Simulation summary

formula & case & theory & remark & energetically favoured charge state with EF at the top of the InP valence band [e] & stable charge q at the InP conduction-band edge Fermi level position [e] \\
\hline
O vacancy near the Al2O3/In-terminated InP(001) interface & 0.1 Å into the amorphous Al2O3 from interface 1, the upper cation-terminated (001) face of InP against Al2O3, at a site bonded to 1 Al + 2 In & HSE06 & one site in one model; shallow levels aren't counted; includes a wider rearrangement of the stack; a lower structure may be missing & 2 & 0.00 \\